compound & system & theory & remark & log10 of the hop rate (s⁻¹) for the lowest-barrier jump of metal-bound H to form a hydroxyl, charge state -1, 100 °C & log10 of the hop rate (s⁻¹) for the lowest-barrier jump of metal-bound H to form a hydroxyl, charge state -1, 250 °C & log10 of the hop rate (s⁻¹) for the lowest-barrier jump of metal-bound H to form a hydroxyl, charge state -1, 400 °C \\
\hline
interstitial H in loosely packed, low-density amorphous InGaZnO4 (4.75 g/cm³) & site average & HISS + transition-state theory with r2SCAN prefactors & a learned potential made the glass; not checked against measurements; in r2SCAN it would probably ionise first at some sites; a larger cell would probably lower r2SCAN's barrier at some sites & -4.8 & 0.4 & 3.3 \\